Computed values

Crystal	Space group	Theory	Remark	Result
SrAuSF	#129	DFT-r2SCAN	doubtful	direction-averaged optical dielectric constant 5.916; directionally averaged long-wavelength refractive index 2.432
BaCaMg2Au4Sn2	#21	SG4	-	electronic density of states near the Fermi level (within about 0.4 eV) 0.500 states/eV per atom; ΔH_mix relative to BaMgAu2Sn (I-4m2) and CaMgAu2Sn (I-4m2) 6.302 meV/atom